tetragonal BeCu2F4 (I-42m, no. 121) by HSE06 -> computed band gap 2.17 eV
monoclinic TiMnSe4 (P2/m, no. 10) by rev-vdW-DF2 -> computed band gap 0.00 eV